First-principles data

HSE06 hybrid DFT run on monoclinic ZrO2, H interstitial paired with a substitutional Y impurity at the Zr site, charge -1, spin 1/2, about C1 symmetry, nucleus: Zr with 7 O at 2.14 to 2.26 Å and 1 H at 2.35 Å, with the most spin (remark: hardly checked against measurements for such a metal; this charge is never the stable one; much of the isotropic part may be the PAW potential's error; the isotropic part is numerically unsure by about 3 MHz; the orbital term is left out, and may be large; the isotropic part lacks core polarization) finished: ⁹¹Zr hyperfine interaction tensor eigenvalue closest to zero = 41.9 MHz, intermediate-magnitude principal value of the ⁹¹Zr hyperfine tensor = 68.1 MHz, A(⁹¹Zr) principal value (largest in magnitude) = 82.7 MHz
rev-vdW-DF2 run on bare Ni(111) surface, ordered monolayer of the phosphonic acid C10H6F17O3P (R-PO(OH)2 → RPO3H* + ½ H2, R = 1H,1H,2H,2H-perfluorodecyl), 2.4 molecules per nm², 1 per cell (remark: this kind of calculation missed its lab check; such changes were mostly too negative) finished: Φ_coated − Φ_uncoated = 0.18 eV
r2SCAN meta-GGA run on RuSi (Pm-3m), added Pt atom, having taken the site of one Si, which it pushed off finished: local magnetic moment on Pt = 0 μ_B, relaxation volume = 29.6 Å^3, minimum Pt-Si distance = 2.57 Å, minimum Pt-Ru distance = 2.64 Å
r2SCAN on HSE06 geometries run on 4H-SiC, substitutional S impurity at the C site paired with a substitutional S impurity at the C site, 4H polytype, charge +1, spin 1/2, on the hexagonal site of C and the quasi-cubic site of C, about Cs symmetry, nucleus: Si with 4 C at 1.88 to 1.89 Å, 2.73 Å from the atom with the most spin, mean of 2 alike (remark: the isotropic part lacks core polarization) finished: isotropic hyperfine constant a(²⁹Si) = -20.6 MHz, ²⁹Si dipolar hyperfine coupling T (A∥ = a_iso + 2T) = -1.20 MHz
LAK on r2SCAN geometries run on a-InGaZnO (In:Ga:Zn = 4:2:3), In atom (neighbours O at 2.11, 2.13, 2.19 and 2.23 Å; nearest metal Ga at 3.12 Å; 2.22 Å from the defect) with the most spin in its sphere at an O vacancy with one H 3.1 Å away (charge 0; as H on metal; the missing O was bonded to 1 In, 1 Ga and 2 Zn; the metals nearest to the vacant site are Zn at 1.9 Å, In at 2.2 Å, In at 2.4 Å, Ga at 2.7 Å and Ga at 3.4 Å) (remark: not checked against measurements; a learned potential made the glass; it may ionize in a larger cell; the isotropic part lacks core polarization; this form is never the stable one in HSE06) finished: isotropic part of the ¹¹⁵In hyperfine tensor = 3259 MHz, ¹¹⁵In HFCC (smallest-magnitude principal component) = 3185 MHz, intermediate-magnitude principal value of the ¹¹⁵In hyperfine tensor = 3189 MHz, principal hyperfine parameter A_ii of ¹¹⁵In (largest in magnitude) = 3403 MHz
HSE06 on r2SCAN geometries run on heavily tin-doped InN (P63mc, 6.25% of the indium replaced, 2.0×10²¹ dopant atoms/cm³), periodic array of neutral dopants, at the undoped r2SCAN lattice, no spin-orbit coupling (remark: not checked against measurements) finished: Fermi level position above the CBM = 2.166 eV
HSE06 hybrid DFT run on V_O–H pair near the orthorhombic HfO2(100)/amorphous SiO2 heterointerface, 0.7 Å into the orthorhombic HfO2 from interface 1 (remark: one site in one model; a metastable level; the passivant doesn't stay bonded at the defect; its depth differs with its charge; this method missed its lab check) finished: thermodynamic transition level (+2/+1) with respect to the valence band maximum of orthorhombic HfO2 = 1.80 eV
LAK with a full core hole on r2SCAN geometries run on a-InGaZnO (In:Ga:Zn = 1:1:2), O atom (neighbours Ga at 1.87 Å (which has 4 O), Zn at 2.00 Å (4 O), In at 2.04 Å (4 O); 2.48 Å from the defect) at an O vacancy (charge +2; the missing O was bonded to 1 In, 1 Ga and 1 Zn; nearest metals In at 2.2 Å, Ga at 2.3 Å, Zn at 2.4 Å, Zn at 3.2 Å and Zn at 3.3 Å) (remark: such values missed their lab check; a learned potential made the glass) finished: oxygen K-edge absorption threshold shift ΔE relative to the same atom in the absence of the defect = -1.41 eV, shift of the intensity-weighted mean energy of the O K-edge absorption vs. the same atom with the defect absent = -0.28 eV
transition-state theory on r2SCAN+rVV10 run on ZnSnO3 (amorphous), reaction Sn-O + NH3 → Sn-NH2 + H-O of one molecule with one Sn-O bond, at one 1.96 Å bond picked for a low transition state, with the attacked Sn bonded to 5 O, and the leaving O to 1 Sn and 2 Zn at angles of 110° and 112° to the bond (remark: not checked against measurements; a learned potential made the glass; other bonds change too; the search is unsure in glasses with a metal; rough, as the saddle's unstable mode wasn't resolved; the attacked bond doesn't fully break; includes a lasting rearrangement of the glass; a higher saddle may lie on the way; no tunnelling or back reaction) finished: base-10 logarithm of the per-bond reaction rate in s⁻¹ under equilibrium with the gas phase (p = 1 bar, T = 400 °C) = -3.7, base-10 logarithm of the per-bond reaction rate in s⁻¹ under equilibrium with the gas phase (p = 1 bar, T = 900 °C) = -0.3
rev-vdW-DF2//r2SCAN+rVV10 run on α-cristobalite SiO2(101) with NH2 at an areal density of 4.9 × 10¹⁴ cm⁻², reaction N-H* + SiH(NMe2)3 → N-SiH(NMe2)2* + HNMe2 (first ligand exchange), 1.63 nm² cell (remark: r2SCAN+rVV10 missed its lab check on barriers; the surface is metastable, as it has a lower form) finished: barrier height ΔE‡ referenced to the adsorbed reactant state = 1.43 eV, E(TS) − E(separated reactants) = 0.65 eV, reverse barrier height measured from the adsorbed product state = 1.39 eV, overall barrier height including desorption, max(E_j − E_i) over all states i and later states j = 1.43 eV
HSE06 hybrid DFT run on hexagonal BN, H interstitial, net spin 0 μB at charge +1 and 1 μB at charge 0 (remark: one charge is never the lowest (negative U); such energies were too low in their lab check) finished: E_em for electron capture at q = +1 (vertical, if radiative) = 0.64 eV, vertical electron photoionization energy of the defect in charge state 0 = 5.08 eV, vertical emission energy for radiative hole capture at charge state 0 = 0.47 eV, vertical photoionization energy for hole emission from charge state +1 = 4.90 eV
ωB97M-V/C-PCM//B3LYP-D4 run on wet-etch step cleaving the Ge-H bond of GeH2(SiH3)-H (SiGe cluster model) with HF2⁻ and NH4⁺ in water, 3 further explicit waters, etchant at 1 mol/L, its parts already together, direct path with no adduct (remark: this method missed its lab check; ωB97M-V's barriers for Ge and SiGe are far above those from measured etch rates) finished: activation free energy at 25 °C (largest rise from the reactants or any earlier minimum) = 134.2 kJ/mol, log10 of the Eyring rate constant per bond (s⁻¹) at 25 °C and 1 M preassociated etchant = -10.7
r2SCAN+rVV10 run on a-SiBCN (8 at.% H, Si28B24N54C8H10 supercell), reaction Si-C + CH3OH → Si-OCH3 + H-C of one molecule with one Si-C bond, at one 1.81 Å bond picked as typical, with the attacked Si bonded to 2 N and 2 C, and the leaving C to 2 B and 2 Si at angles of 81°, 104° and 132° to the bond, at the transition state (remark: the glass is a bond-switching model; other bonds change too; the attacked bond doesn't fully break) finished: net charge on the attacked Si by Bader partitioning = 2.98 e, AIM charge on the departing carbon atom = -2.38 e, Bader charge of the molecule-derived O = -1.30 e, Bader effective charge of the H atom that undergoes transfer = 0.26 e
HSE06 hybrid DFT run on c-Si, N interstitial paired with a C interstitial, net spin 1 μB at charge 0 and 0 μB at charge -1 (remark: such energies were too low in their lab check) finished: E_em for electron capture at q = 0 (vertical, if radiative) = 0.19 eV, vertical electron photoionization energy of the defect in charge state -1 = 0.37 eV, vertical emission energy for radiative hole capture at charge state -1 = 0.77 eV, vertical photoionization energy for hole emission from charge state 0 = 0.95 eV
r2SCAN molecular dynamics run on hydroxylated monoclinic HfO2(001), with 7.6 bridging OH per nm², then modified (OH replaced by Cl: 0.9 per nm²), recoil ejection of HfCl from the surface, kick along the outward normal to the group HfCl as a whole with ligands that it shared with its neighbours, which has 5 Hf-O and 1 Cl-Hf bonds to the surface and whose Hf lies 1.80 Å below the highest atom, 1.06 nm² cell at 0 K (remark: not checked against measurements) finished: outward E_kin of HfClO(OH) after escape (estimate for 19.41 eV recoil) = 3.81 eV, outward E_kin of HfClO(OH) after escape (estimate for 22.05 eV recoil) = 6.83 eV, outward E_kin of HfClO(OH) after escape (estimate for 28.47 eV recoil) = 13.19 eV
DFT (PBEsol) run on cation-codoped polar orthorhombic Hf0.5Zr0.5O2 containing Sr (3.12% of cation sites) and Ta (6.25% of cation sites), stress-free, one quasi-random Zr15Hf14Ta2SrO64 cell, single domain, axis 1 the long one and 3 along the polarization as counted from fluorite (remark: not checked against measurements) finished: elastic modulus C44 = 83 GPa, elastic modulus C55 = 85 GPa, elastic modulus C66 = 122 GPa
DFT (PBEsol) run on the W vacancy on Si-terminated C11b WSi2(112), top atoms shifted to the lowest form found in the cut's own cell (remark: not checked against measurements; its lowest form is Si vacancy plus W vacancy plus Si adatom; may depend on the cell's size; this form of the face wouldn't be stable in equilibrium; may not be converged with the cell's size) finished: effective formation energy, measured from the perfectly stoichiometric bulk crystal at 300 °C = 1.38 eV
harmonic transition-state theory on rev-vdW-DF2 run on SiH3CH3* → SiH2CH3* + H* on CoSi(100) (Co/Si-terminated) with 3.2 nm⁻² of preadsorbed N,N'-dimethylacetamidinate, 1.56 nm² cell, Me-amd: N,N'-dimethylacetamidinate (remark: this method missed its lab check on clean surfaces' barriers; it may split as it lands; the layer has a lower arrangement that the search missed) finished: log10(k_f/s⁻¹) at 200 °C = 5.8, log10(k_f/s⁻¹) at 300 °C = 7.0, log10(k_f/s⁻¹) at 400 °C = 7.9
HSE06 hybrid DFT run on cubic diamond (C), vacancy paired with a substitutional As impurity, net spin 2 μB at charge +1 and 1 μB at charge 0 finished: (0/1+) charge transition level above the VBM = 0.57 eV, (0/1+) charge transition level below the CBM = 4.73 eV
r2SCAN on HSE06 geometries run on theta-Al2O3, substitutional Si impurity at the Al site paired with a substitutional Hf impurity at the Al site, charge +1, spin 1/2, on the Al site with 4 O at a mean 1.77 Å and the Al site with 6 O at a mean 1.93 Å, about Cs symmetry, nucleus: Al with 6 O at 1.84 to 2.01 Å, 4.38 Å from the atom with the most spin (remark: this charge is never the stable one; the sign means little, as η is near 1) finished: quadrupole coupling constant C_Q(²⁷Al) = -4.45 MHz
r2SCAN meta-GGA run on amorphous Ga-Zn oxide (Ga:Zn = 1:5), Ga atom (bonded to 4 O; 3.88 Å from the defect) at an O vacancy holding one H (charge -1; as H on metal; the missing O was bonded to 4 Zn; nearest metals Zn at 1.6 Å, Zn at 1.7 Å, Zn at 1.7 Å, Zn at 2.2 Å and Zn at 3.5 Å) (remark: such values missed their lab check; a learned potential made the glass; metals trap two of the electrons, and in HSE06 such forms are almost never as stable as charge +1) finished: quadrupole interaction constant C_Q of the ⁷¹Ga nucleus = 28.6 MHz, quadrupolar asymmetry parameter η_Q = 0.68
r2SCAN with semicore states run on a-Ga2O3, O atom (bonded to 3 Ga at 1.86 to 2.02 Å), defect-free, quenched sample 8 (remark: such values missed their lab check; a learned potential made the glass) finished: ¹⁷O quadrupolar coupling constant C_Q = 4.93 MHz
r2SCAN+rVV10 run on free-standing fluorite (Fm-3m) CeO2(111) slab with 5 cation layers, at +2% biaxial strain, bare (remark: not checked against measurements) finished: mean QTAIM charge of the cations in cation plane 1 from the surface (top and bottom averaged) = 2.37 e, mean QTAIM charge of the cations in cation plane 2 from the surface (top and bottom averaged) = 2.39 e, mean QTAIM charge of the cations in cation plane 3 from the surface (top and bottom averaged) = 2.39 e
r2SCAN meta-GGA run on Ga3AlP4 (P-43m), Ir on Ga's site, an ordered alloy (remark: the spin is unsure) finished: number of unpaired spins in charge state +2 = 0.0
harmonic transition-state theory on r2SCAN+rVV10//rev-vdW-DF2 run on reaction Ru(dmbd)(CO)3* + O* → Ru(CH3C(CH)C(CH2)CH3)(CO)3* + OH* on Ru(10-15) precovered with 5.9 O per nm², 1.69 nm² cell, dmbd: 2,3-dimethylbutadiene (remark: the same calculation in rev-vdW-DF2 missed its lab check on clean surfaces' barriers; the layer rearranges into a higher form than its reference, and a lower one may exist; the search may have missed a lower arrangement of the layer; only an estimate, as no saddle converged; may be too fast, as any rise to the separated fragments isn't counted) finished: log10 k_fwd (s⁻¹ per site, unit coverages) at 200 °C = -4.5, log10 k_fwd (s⁻¹ per site, unit coverages) at 300 °C = -1.4, log10 k_fwd (s⁻¹ per site, unit coverages) at 400 °C = 0.9
LAK on r2SCAN+rVV10 geometries run on 2H-MoTe2 (P63/mmc) with Re on 2% of the Mo sites (2.6×10²⁰ cm⁻³), bulk layered crystal, periodic array of neutral dopants, at the undoped r2SCAN+rVV10 lattice, site symmetry mm2, no spin-orbit coupling (remark: not checked against measurements; another form is close in energy, and other methods may prefer it; other states lie between the host-like edges) finished: calculated doping-induced change in the separation of the host-like conduction and valence band edges = 0.009 eV
RPBE//rev-vdW-DF2 run on Ir(100): SiH3OC(CH3)(CHC(CH3)(O))* -> SiH2OC(CH3)(CHC(CH3)(O))* + H* (remark: a lower, chelated state may have been missed; it probably has a faster way to split; the saddle is mainly another motion than the bond's breaking) finished: activation energy (E_a) relative to the adsorbed reactant state = 0.14 eV
DD-PBE0 on r2SCAN geometries run on extra Sn atom in OSG (SiCOH) with a CH3:Si ratio of 1:3, mean over cells' lowest sites (remark: not checked against measurements; the glass is a bond-switching model) finished: (1+/2+) charge transition level above the VBM = 4.38 eV, (0/1+) charge transition level above the VBM = 5.39 eV
LAK with a full core hole on r2SCAN geometries run on amorphous In-Zn-O with In:Zn = 2:1, O atom (neighbours In at 2.08 Å (which has 5 O), In at 2.18 Å (5 O), In at 2.24 Å (6 O), In at 2.53 Å (6 O); 1.98 Å from the defect) at an O vacancy (charge +2; the missing O was bonded to 3 In; nearest metals In at 2.0 Å, In at 2.0 Å, In at 2.2 Å, In at 3.4 Å and In at 3.4 Å), 1 eV broadening, energy scale calibrated to ZnO's measured peak (remark: such values missed their lab check; a learned potential made the glass) finished: O K-edge XANES onset energy at σ = 0.25 Mb = 531.20 eV, centre of gravity of the oxygen K-edge X-ray absorption spectrum over 528–548 eV = 537.96 eV, photon energy of the 1st of 4 absorption maxima at the oxygen K edge = 532.8 eV, O K-edge absorption peak energy (2nd of 4 peaks) = 536.2 eV, O K-edge absorption peak energy (3rd of 4 peaks) = 540.8 eV, E_peak (O K-edge XAS, peak 4 of 4) = 545.6 eV
RPBE//rev-vdW-DF2 run on the reaction SiI3CH3* → SiI2CH3* + I* on Si-terminated HfSi(210) (axes b < c < a) (remark: an adsorbate has partly split; it probably has a faster way to split; no saddle was found on the path; the top lies below the separated reactants or products) finished: E_max(proposed path) − E(adsorbed reactant) = -0.20 eV
r2SCAN + T-matrix run on MgO (Fm-3m), Ga on Mg's site, charge +1 (remark: not checked against measurements; the defect's scattering is probably a little low; a charged defect's resonance can depend on the cell's size) finished: lowest resonant phonon-scattering frequency, sharp or broad, from the scattering phase shifts = 6.2 THz
RPBE//rev-vdW-DF2 run on reaction AlH(CH3)2* → AlH(CH3)* + CH3* on Al-terminated Al3Ta(110) precovered with 8.6 CH3O per nm², 1.4 nm² cell (remark: this method puts whole depositions too far uphill; the surface itself rearranges; the layer rearranges into a higher form than its reference, and a lower one may exist; an adsorbed state may be short-lived; the layer rearranges into a lower form than its reference; the layer has a lower arrangement that the search missed) finished: energy change of the surface reaction, each species adsorbed on its own = 0.62 eV